Calculated properties

gaseous Nb(NtBu)(OH)3, name: (tert-butylimido)trihydroxoniobium | ωB97X-D3(BJ) | Nb-N distance 1.739 Å | Nb-O distance (center to ligand) 1.915 Å | smallest N-Nb-O angle 108 degrees | largest N-Nb-O angle 109 degrees | O-Nb-O angle 110 degrees
gaseous Nb(NtBu)H⁻, quartet, anion of: (tert-butylimido)hydridoniobium | ωB97X-D3(BJ) (remark: a ground state's spin is unsure) | Nb-N distance 1.796 Å | Nb-H distance (center to ligand) 1.947 Å | H-Nb-N angle 131 degrees
product complex of the gas-phase ligand exchange Nb((CH3)3CN)(N(CH3)2)3 + AlH3 → NbH((CH3)3CN)(N(CH3)2)2 + AlH2(N(CH3)2), 2S+1 = 1 | ωB97X-D3(BJ) | Nb-N distance (bond that the reaction breaks) 2.27 Å | Nb-N Mayer bond order (bond that the reaction breaks) 0.47 | Al-H distance (bond that the reaction breaks) 4.16 Å | Al-H Mayer bond order (bond that the reaction breaks) 0.00 | Nb-H distance (bond that the reaction forms) 1.81 Å | Nb-H Mayer bond order (bond that the reaction forms) 0.92
the gas-phase protolysis NbCl5 + (CH3)3CNH2 → Nb((CH3)3CNH)Cl4 + HCl | ωB97X-D3(BJ) | Nb-N distance (new bond in the first product) 1.88 Å | Nb-N Mayer bond order (new bond in the first product) 1.30 | Hirshfeld charge on the Nb in the first product 0.77 e | H-Cl distance (new bond in the second product) 1.28 Å | H-Cl Mayer bond order (new bond in the second product) 0.99
gas-phase ligand exchange Nb((CH3)3CN)(N(CH3)2)3 + SiH2Cl2 → Nb((CH3)3CN)(N(CH3)2)2Cl + SiH2ClN(CH3)2 | ωB97X-D3(BJ) | Nb-N distance (reacting bond in the first reactant) 2.00 Å | Nb-N Mayer bond order (reacting bond in the first reactant) 0.85 | Hirshfeld charge on the Nb in the first reactant 0.78 e | Si-Cl distance (reacting bond in the second reactant) 2.04 Å | Si-Cl Mayer bond order (reacting bond in the second reactant) 1.18 | Hirshfeld charge on the Si in the second reactant 0.35 e
the gas-phase protolysis NbF5 + HN(CH3)2 → Nb(N(CH3)2)F4 + HF | ωB97X-D3(BJ) | Nb-N distance (new bond in the first product) 1.90 Å | Nb-N Mayer bond order (new bond in the first product) 1.15 | Hirshfeld charge on the Nb in the first product 1.03 e | H-F distance (new bond in the second product) 0.93 Å | H-F Mayer bond order (new bond in the second product) 0.97
gaseous Nb(NtBu)H2⁺, triplet, rearranged, cation of: (tert-butylimido)dihydridoniobium | ωB97X-D3(BJ) (remark: a ground state's spin is unsure) | Nb-N distance 1.888 Å | shortest Nb-H distance 1.743 Å
gaseous Nb(NtBu)(OH)2⁺, singlet, cation of: (tert-butylimido)dihydroxoniobium | ωB97X-D3(BJ) | Nb-N distance 1.706 Å | Nb-O distance (center to ligand) 1.855 Å | N-Nb-O angle 107 degrees | O-Nb-O angle 111 degrees
intermediate of the gas-phase ligand exchange Nb((CH3)3CN)(N(CH3)2)3 + AlH3 → NbH((CH3)3CN)(N(CH3)2)2 + AlH2(N(CH3)2), singlet state, after bond formation but before bond cleavage | ωB97X-D3(BJ) | Nb-N distance (bond that the reaction breaks) 2.23 Å | Nb-N Mayer bond order (bond that the reaction breaks) 0.46 | Al-H distance (bond that the reaction breaks) 1.68 Å | Al-H Mayer bond order (bond that the reaction breaks) 0.60 | Nb-H distance (bond that the reaction forms) 2.05 Å | Nb-H Mayer bond order (bond that the reaction forms) 0.36
gaseous Nb(NtBu)H3⁻, doublet, anion of: (tert-butylimido)trihydridoniobium | ωB97X-D3(BJ) | Nb-N distance 1.773 Å | shortest Nb-H distance (center to ligand) 1.826 Å | longest Nb-H distance (center to ligand) 1.907 Å | smallest H-Nb-H angle 92 degrees | largest H-Nb-H angle 118 degrees | smallest H-Nb-N angle 104 degrees
gaseous Nb(NMe2)4⁻, singlet, anion of: tetrakis(dimethylamido)niobium | ωB97X-D3(BJ) (remark: a ground state's spin is unsure; the ion is at best metastable) | Nb-N distance (center to ligand) 2.035 Å | smallest N-Nb-N angle 99 degrees | largest N-Nb-N angle 133 degrees
third intermediate in the aqueous cleavage of the Nb-N bond of NbO(OH)2-NHNbO(OH)2 (a cluster model of the oxidised surface of a nitride of Nb) by H3PO4, 3 further explicit waters, etchant at 1 mol/L, a path on which the metal first binds the new group; at this point: with the bond whole and a new group other than water on the metal | B3LYP-D4/C-PCM | Nb-N distance (bond to the leaving group) 2.472 Å
the transition state of the gas-phase ligand exchange Nb((CH3)3CN)(N(CH3)2)3 + BH3 → NbH((CH3)3CN)(N(CH3)2)2 + BH2N(CH3)2, singlet path, step 2 of 2 | ωB97X-D3(BJ) | Nb-N distance (bond that the reaction breaks) 3.20 Å | Nb-N Mayer bond order (bond that the reaction breaks) 0.04 | B-H distance (bond that the reaction breaks) 1.96 Å | B-H Mayer bond order (bond that the reaction breaks) 0.17 | Nb-H distance (bond that the reaction forms) 1.81 Å | Nb-H Mayer bond order (bond that the reaction forms) 0.81
the product complex of the gas-phase ligand exchange Nb((CH3)3CN)(N(CH3)2)3 + Al(CH3)3 → Nb((CH3)3CN)(N(CH3)2)2(CH3) + Al(N(CH3)2)(CH3)2, singlet | ωB97X-D3(BJ) | Nb-N distance (bond that the reaction breaks) 2.30 Å | Nb-N Mayer bond order (bond that the reaction breaks) 0.41 | Al-C distance (bond that the reaction breaks) 4.57 Å | Al-C Mayer bond order (bond that the reaction breaks) 0.00 | Nb-C distance (bond that the reaction forms) 2.21 Å | Nb-C Mayer bond order (bond that the reaction forms) 1.11
gaseous Nb(NMe2)⁺, quartet, cation of: (dimethylamido)niobium | ωB97X-D3(BJ) | Nb-N distance 1.873 Å
gaseous Nb(NtBu)Br⁻, quartet, anion of: bromo(tert-butylimido)niobium | ωB97X-D3(BJ) | Nb-N distance 1.798 Å | Nb-Br distance 2.621 Å | Br-Nb-N angle 155 degrees
gaseous Nb(NH2)4⁺, singlet, cation of: tetraamidoniobium | ωB97X-D3(BJ) | Nb-N distance (center to ligand) 1.925 Å | smallest N-Nb-N angle 109 degrees | largest N-Nb-N angle 110 degrees
transition state of the gas-phase ligand exchange Nb((CH3)3CN)(N(CH3)2)3 + AlH3 → NbH((CH3)3CN)(N(CH3)2)2 + AlH2(N(CH3)2), step 2 of the 2-step singlet mechanism | ωB97X-D3(BJ) | Nb-N distance (bond that the reaction breaks) 2.26 Å | Nb-N Mayer bond order (bond that the reaction breaks) 0.40 | Al-H distance (bond that the reaction breaks) 1.95 Å | Al-H Mayer bond order (bond that the reaction breaks) 0.29 | Nb-H distance (bond that the reaction forms) 1.84 Å | Nb-H Mayer bond order (bond that the reaction forms) 0.68